Simulation summary

According to HSE06 on r2SCAN geometries, an In atom (bonded to 6 O; 3.88 Å from the defect) at an O vacancy holding two H (charge +2; as one H on metal and a hydroxyl; the missing O was bonded to 1 Ga and 3 Zn; nearest metals Zn at 1.8 Å, Zn at 1.9 Å, Zn at 2.7 Å, Ga at 3.1 Å and In at 3.4 Å) in InGaZnO4 in the amorphous state (remark: such values missed their lab check, which had only other elements; a learned potential made the glass; the sign means little, as η is near 1) has a nuclear quadrupole interaction constant C_Q(¹¹⁵In) of 168 MHz.